DFT results

amorphous WO3 with 4.1 OH/nm² (model of the native oxide on W), reaction [C4H9S]* + MoO2Cl2 → Cl* + [C4H9S]MoO2Cl at a full inhibitor layer of butanethiol (bound by BuSH + OH* → C4H9S* + H2O; 4.1 per nm²), less one molecule per cell,, 1.46 nm² cell
functional: ωB97M-V//r2SCAN+rVV10
remark: not checked against measurements; in the adsorbed product the ligand only bridges to the surface; one patch of a glass that a learned potential made; other bonds change too
reaction energy (from the separated reactants to the adsorbed products): -0.38 eV

gaseous Rh(EtCp)⁺, doublet, cation of: (ethylcyclopentadienyl)rhodium
functional: ωB97X-D3(BJ)
shortest Rh-C distance (center to ligand): 2.111 Å
longest Rh-C distance (center to ligand): 2.207 Å

a-GaZnO (Ga:Zn = 1:1), Zn atom (neighbours O at 1.94, 2.00, 2.02 and 2.03 Å; nearest metal Zn at 2.78 Å; 4.99 Å from the defect) at an O vacancy holding one H (charge 0; as H on metal; the missing O was bonded to 1 Ga and 3 Zn; nearest metals Ga at 1.9 Å, Zn at 2.4 Å, Zn at 2.6 Å, Ga at 2.8 Å and Zn at 2.9 Å)
functional: LAK on r2SCAN geometries
remark: a learned potential made the glass; this form is never the stable one in HSE06
net s spin on the atom (in its PAW sphere): -0.003 electrons
net p spin on the atom (in its PAW sphere): 0.002 electrons
net d spin on the atom (in its PAW sphere): 0.012 electrons

polar orthorhombic (Pca21) Hf0.5Zr0.5O2 with Al on 12.5% of the cation sites and Nb on 12.5% of the cation sites, stress-free, one quasi-random Hf12Zr12Al4Nb4O64 cell
functional: r2SCAN+rVV10
volume per cation site: 32.95 Å³
mean polar displacement of the anions from their fluorite sites: 0.213 Å